According to optB86b-vdW, Nb2Ta3Mo4 in P-3m1 (remark: doubtful: it includes the strain energy of another functional's geometry) has a formation energy of -0.15 eV per atom.
According to optB88-vdW, CSe2 in P42/mnm has a formation energy of 0.70 eV per atom.
At the GGA-PBEsol level, MgSc5Cu3Ni3 in Imm2 shows a formation energy of -0.34 eV per atom.
At the AM05 level, LaTiNO2 in Pmma (remark: doubtful: it includes the strain energy of another functional's geometry) shows a formation energy of -2.67 eV per atom.
At the optPBE-vdW level, ZnInBiTe in R3m shows a formation energy of -0.16 eV per atom.
According to LAK, SnSTe in P2/m (remark: doubtful: it includes the strain energy of another functional's geometry) has a formation energy of -0.21 eV per atom.
At the MACE-MPA-0 (machine-learned potential) level, C8H8BrNO2 in P21 (remark: doubtful: it includes the strain energy of another functional's geometry) shows a formation energy of -0.36 eV per atom.
According to HSE, Ba2Cu2Cd2Te5 in C2/m has a formation energy of -0.98 eV per atom.
At the N12 level, NaZr3O6 in Cm (remark: doubtful: it includes the strain energy of another functional's geometry) shows a formation energy of -2.96 eV per atom.
At the PET-OMAD-S (machine-learned potential) level, SnGe4 in R-3m shows a formation energy of 0.06 eV per atom.
At the RPA@PBEsol level, TiRuFeAl in F-43m (remark: doubtful: it includes the strain energy of another functional's geometry) shows a formation energy of -0.55 eV per atom.
According to HSE, Pb2CdBeSe4 in P3m1 has a formation energy of -0.50 eV per atom.